InScTe<sub>3</sub> (40-1) (C2/m, no. 12) by r²SCAN => E<sub>surf</sub> 0.22 J/m2
BaWN3 (C2/m), (110) surface by r²SCAN => E<sub>surf</sub> 0.66 J/m2
Ba<sub>5</sub>I<sub>5</sub>Sn (001) (C2/m, no. 12) by r²SCAN => E<sub>surf</sub> 0.19 J/m2
In<sub>4</sub>Se (121) (I4/m, no. 87) by r²SCAN+rVV10 (remark: perhaps lowered by a distortion) => E<sub>surf</sub> 0.32 J/m2
In3AlSb4 (P-43m), (210) surface by r²SCAN => E<sub>surf</sub> 0.63 J/m2
AlPSZn (010) (Pmn2<sub>1</sub>, no. 31) by r²SCAN => E<sub>surf</sub> 0.47 J/m2
AlCuMg<sub>14</sub>O<sub>16</sub> (010) (Pmmm, no. 47) by r²SCAN (remark: may be polar) => E<sub>surf</sub> 1.05 J/m2
molybdenum triboride (20-25) (R-3m, no. 166) by r²SCAN => E<sub>surf</sub> 3.11 J/m2
AlCY (021) (Cmcm, no. 63) by r²SCAN+rVV10 => E<sub>surf</sub> 1.74 J/m2
BF<sub>2</sub>KO<sub>3</sub>Zn<sub>2</sub> (0001) (R32, no. 155), terminated at a different atomic plane by r²SCAN (remark: may be polar) => E<sub>surf</sub> 1.07 J/m2
Al<sub>2</sub>Pt<sub>5</sub>Zn (221) (Cmmm, no. 65) by r²SCAN => E<sub>surf</sub> 1.69 J/m2
ErNaO<sub>6</sub>Ti<sub>2</sub> (110) (Pmn2<sub>1</sub>, no. 31) by r²SCAN => E<sub>surf</sub> 1.31 J/m2